crystal & space group & functional & calculated VBM–CBM gap [eV] \\
\hline
LiGaH4 & Cmcm, No. 63 & r2SCAN meta-GGA & 5.07 \\
VO(AsO4) & Cc, No. 9 & r2SCAN meta-GGA & 2.25 \\